* Ba4Sr2Ta2O11 in I4/m: HSE06 calculated least direct gap 3.49 eV, density 6.63 g/cm³, energy above competing phases 58 meV/atom
* Mg2Co in I4/mcm, No. 140: PBE net moment 0.34 μB/atom
* K2P3 in Fmmm, No. 69: HSEsol calculated least direct gap 1.22 eV, density 2.03 g/cm³, energy above competing phases -6 meV/atom
* FeCoRhGe in F-43m, No. 216: r2SCAN largest atomic moment 3.27 μB, magnetisation 1.29 T, size of the spin polarisation at Fermi level 44 %, lead of parallel spins over the best other order 45 meV per magnetic atom
* BaBeF4 in I41/a: HSE06 calculated band gap 9.82 eV
* V3O7 in P2_1/m, No. 11: r2SCAN+U density 3.14 g/cm³, states at Fermi level 0.171 per eV per atom; vs measured: V3O7 (C2/c): density 3.46 g/cm³ (single crystal, macroscopic density)
* U5CAs2S2 in C2/m, No. 12: r2SCAN energy of formation -1.18 eV/atom
* CaIr2B2 in Fddd, No. 70: r2SCAN net moment 0.00 μB/atom
* CsAu2N in Fd-3m, No. 227: r2SCAN+rVV10 net moment 0.00 μB/atom
* Ba4Fe3O7 in Imm2, No. 44: r2SCAN+U net moment 0.00 μB/atom
* LiIrSi in P4/nmm, No. 129: r2SCAN net moment 0.00 μB/atom
* UCo in I213: PBE density 15.72 g/cm³, energy above competing phases -82 meV/atom, cohesive energy 5.91 eV/atom, states at Fermi level 1.35 per eV per atom; vs measured: density 15.37 g/cm³ (body-centered cubic)
* Rb2Bi2(SeO3)3F2 in Cm, No. 8: r2SCAN+rVV10 density 5.67 g/cm³, energy above competing phases -27 meV/atom, cohesive energy 3.91 eV/atom
* CdTe in Pm-3n, No. 223: PBE calculated least direct gap 0.57 eV; vs measured: CdTe (F-43m): band gap 1.45 eV (298 K)
* Li2LuAsS in P3m1, No. 156: r2SCAN bulk modulus 56 GPa
* cubic perovskite RbMgF3 in Pm-3m: r2SCAN0 energy of formation -3.61 eV/atom